Q: What does DFT-r2SCAN give for As at the Ge position (As_Ge) in hexagonal Ni2Ge (dinickel germanide) (P6_3/mmc) (substitution level 1/12)?
A: The cell length a is 3.979 Å, the lattice constant c is 5.052 Å, the average of the 11 shortest interatomic distances from the doping site is 2.518 Å and the relative change in mean atomic volume is 0.328 %.

Task: estimate the DFT-PBEsol result for Sb at the Al position (Sb_Al) in MoSi2-type Au2Al (I4/mmm) (substitution level 1/9).
Answer: cell length a 3.409 Å, lattice constant c 8.579 Å, average of the 14 shortest interatomic distances from the doping site 3.034 Å and relative change in mean atomic volume 3.009 %

Q: What does DFT-r2SCAN give for Ag at the Au position (Ag_Au) in rhombohedral Pd3AuBi6Sb2 (R-3) (substitution level 1/4)?
A: The cell length a is 9.443 Å, the lattice constant c is 12.03 Å, the average of the 6 shortest interatomic distances from the doping site is 2.871 Å and the relative change in mean atomic volume is 0.053 %.

Task: estimate the DFT-r2SCAN result for Se at the Te position (Se_Te) (6-fold site) in orthorhombic K2Te3 (potassium tritelluride) (Pnma) (substitution level 1/24).
Answer: cell length a 16.20 Å, lattice parameter b 10.16 Å, lattice constant c 4.690 Å, average of the 2 shortest interatomic distances from the doping site 2.627 Å and relative change in mean atomic volume -0.668 %

Q: What does DFT-PBEsol give for Zn substituting for In in InAuZrTe3 (P-1) (1 in 6)?
A: The cell length a is 4.021 Å, the lattice parameter b is 8.732 Å, the lattice constant c is 9.754 Å and the relative change in mean atomic volume is -1.712 %.

Task: estimate the DFT-r2SCAN result for RbCu2Br3 (Cmcm).
Answer: cell length a 10.18 Å, lattice parameter b 12.92 Å and lattice constant c 5.197 Å

Q: What does DFT-PBEsol give for Pt2Ag (I41/amd)?
A: The cell length a is 5.207 Å, the lattice constant c is 7.388 Å, the volumetric mass density is 16.52 g/cm3, the mean NN distance is 2.753 Å and the average distance from Ag to its 16 nearest neighbors is 3.090 Å.

Task: estimate the DFT-r2SCAN result for rhombohedral Al4HfZr2C6 (R3m).
Answer: cell length a 3.331 Å and lattice constant c 49.09 Å

Task: estimate the DFT-r2SCAN result for orthorhombic ordered ScTe0.25Se0.75 (Pmmm).
Answer: cell length a 3.941 Å, lattice parameter b 5.587 Å and lattice constant c 7.885 Å

Task: estimate the DFT-r2SCAN result for Te at the As position (Te_As) (site 1 of 2) in orthorhombic ordered YAs0.75Sb0.25 (Cmmm) (substitution level 1/12).
Answer: cell length a 8.410 Å, lattice parameter b 11.90 Å, lattice constant c 4.203 Å, average of the 6 shortest interatomic distances from the doping site 3.036 Å and relative change in mean atomic volume 1.181 %

Task: estimate the DFT-r2SCAN result for Ti substituting for Sc (next to 3 As, 3 Ga and 2 Sc) in Sc10Ga3As3 (P-62m) (10% Ti).
Answer: cell length a 7.900 Å, lattice constant c 5.810 Å, average of the 8 shortest interatomic distances from the doping site 2.819 Å and relative change in mean atomic volume -2.449 %

Q: What does DFT-r2SCAN give for TaNb4VC3 (P3m1)?
A: The cell length a is 3.096 Å and the lattice constant c is 14.69 Å.